| Compound | Space group | Case | Functional | Remark | Result |
|---|---|---|---|---|---|
| SiC | - | As migration by the vacancy mechanism, 4H, on Si's site, paired with a vacancy of Si, charge -2, unpaired electrons: 1 | RPA+ on HSE06's orbitals | The program warned of gap_may_close and lost_moment; this method missed its lab check | barrier height for (0 0 1) in-plane migration 2.86 eV |
| Rh2CoSb | I4/mmm | Rh migration by the vacancy mechanism, path: the easiest | r2SCAN on a learned potential's paths | - | migration energy barrier 2.02 eV |
| alpha-Fe2O3 | R-3c | O migration by the vacancy mechanism, charge: -2, path: the easiest | HSE06 on a learned potential's paths | - | migration energy barrier 1.36 eV |
| Mg6PdO8 | Fm-3m | V_O migration, ion charge: -2, path: the easiest | r2SCAN on a learned potential's paths | - | migration energy barrier 1.99 eV |
| hexagonal lanthanum oxide | - | migration of the C interstitial, q = -2 | RPA+ on r2SCAN's orbitals | this method missed its lab check | barrier height for (0 0 1) in-plane migration 1.61 eV |
| ordered crystalline IGZO | - | migration of the He interstitial, q = 0 | r2SCAN meta-GGA | - | migration barrier height along [0 1 0] 1.15 eV; (0 0 1) in-plane migration barrier (upper bound) 1.27 eV; Em (3D, upper bound) 2.61 eV |
| wurtzite gallium nitride | - | migration of the Zr interstitial, q = +2 | CCSD(T) embedded in RPA+ | The region's orbitals weren't clearly set apart from the rest in both structures, so the two regions may not be alike; this method missed its lab check | barrier height for (0 0 1) in-plane migration 1.65 eV |
| antiperovskite Mn3CuN | Pm-3m | Cu migration by the interstitial mechanism, path: the easiest | r2SCAN on a learned potential's paths | - | migration energy barrier 0.45 eV |
| corundum alumina | - | diffusion of O-site Cl via O vacancies, q = +3 | r2SCAN meta-GGA | this method missed its lab check | energy barrier for migration in three dimensions 2.20 eV |
| bulk 2H-tungsten disulfide | - | diffusion of S-site N via S vacancies, q = +1 | HSE06 hybrid DFT | - | migration energy for two-dimensional diffusion in the (0 0 1) plane 3.68 eV; peak energy of the highest guest-atom jump 3.68 eV |
| Zn4Te3Se | P-43m | Se migration by the interstitial mechanism, path: the easiest | r2SCAN+rVV10 on a learned potential's paths | - | migration energy barrier 0.78 eV |
| Si | Fd-3m | Mn migration by the interstitial mechanism, diamond-cubic, charge +1, unpaired electrons: 4 | HSE06 hybrid DFT | - | 3D migration energy barrier Em 0.61 eV |